crystal  space group  system  method  remark  density of electronic states g(E) within roughly 0.4 eV on either side of the Fermi level [states/eV per atom]  spin polarisation in the vicinity of the Fermi level [%]  net spin magnetisation per cell [Bohr magnetons]  highest spin moment of any atom [Bohr magnetons]
Al15Fe9O32  C2/m, no. 12  chlorine replacing oxygen (site 11 of 12), 1 out of 32  LDA  not the ground state  0.451  -92.31  36.03  3.631